First-principles data

PET-OMAD-S (machine-learned potential) predicts that ZnCdHg6S4Te2Se2 (Cm) has a formation energy of -0.25 eV/atom.
r²SCAN+rVV10 predicts that the (110) surface plane of CaBiO2I (Cmcm) (20.9 Å thick film) has an E_surf of 0.81 J/m2.
DFT (r2SCAN) predicts that Pd6NiAu2Sn6 (P3m1) has a length of lattice vector a of 4.423 Å and a c-axis lattice parameter of 16.74 Å.
r²SCAN+D4 gives a F-for-O substitution (site 4 of 7) in SrHgAs2O7 (P-1) (substituted fraction x = 1/28) a calculated widest band gap in the vicinity of the Fermi level of 1.919 eV and a calculated ε(lowest unoccupied) − ε(highest occupied) of 0.000 eV.